| Crystal | System | Functional | Remark | Result |
|---|---|---|---|---|
| the transition state of the gas-phase silylation ScCl3 + Si2H6 → Sc(SiH3)Cl2 + SiH3Cl | singlet path | ωB97X-D3(BJ) | - | magnitude of the imaginary frequency 213 cm-1; Sc-Si distance (additional bond between the two reactants) 3.18 Å; Sc-Si Mayer bond order (additional bond between the two reactants) 0.16; Sc-H distance (additional bond between the two reactants) 2.19 Å; Sc-H Mayer bond order (additional bond between the two reactants) 0.21; total Hirshfeld charge on the first reactant's atoms -0.10 e |
| the reaction MoO2I2* + B* → MoO2I* + BI* on Mo(110) | - | harmonic transition-state theory on rev-vdW-DF2 | this method missed its lab check on barriers | log10 of the forward rate constant in s⁻¹ (200 °C, per site at unit coverages) 1.7; log10 of the forward rate constant in s⁻¹ (300 °C, per site at unit coverages) 3.7; log10 of the forward rate constant in s⁻¹ (400 °C, per site at unit coverages) 5.1 |
| a-SiO2 (4.1 OH/nm²) | reaction O-[C3H9Si]* + Ru(acac)3 → O-Ru(acac)2* + [C3H9Si]acac (Ru(acac)3 = tris(acetylacetonato)ruthenium) at a full inhibitor layer of (dimethylamino)trimethylsilane (bound by SiMe3(NMe2) + H* → SiC3H9* + C2H7N; 2.8 per nm²), 1.45 nm² supercell, gas pressure 10 Pa | transition-state theory on rev-vdW-DF2//r2SCAN+rVV10 | not checked against measurements; crowded by its periodic images; from a constrained structure, not a true saddle; one patch of a glass that a learned potential made; the final products' energy is unknown; the slab has a lower form; with estimated vibrations | log10 of the net rate per site in s⁻¹, ignoring competing reactions (150 °C) -48.7; log10 of the net rate per site in s⁻¹, ignoring competing reactions (250 °C) -40.4; log10 of the net rate per site in s⁻¹, ignoring competing reactions (350 °C) -34.7 |
| amorphous InGaZnO_x (In/Ga/Zn molar ratio 2/1/3) | O atom (bonded to 3 In and 1 Zn; 3.30 Å from the defect) at an O vacancy (charge 0; the missing O was bonded to 1 In and 2 Zn; nearest metals In at 1.2 Å, Zn at 2.3 Å, Zn at 2.4 Å, In at 3.0 Å and Zn at 3.1 Å) | r²SCAN | not checked against measurements; a learned potential made the glass; includes a lasting rearrangement of the glass; with the core hole its sign may differ | initial-state O 1s binding-energy shift (relative to its element's mean in the defect-free film) -0.24 eV; initial-state O 1s binding-energy shift (relative to the same atom without the defect) 0.35 eV |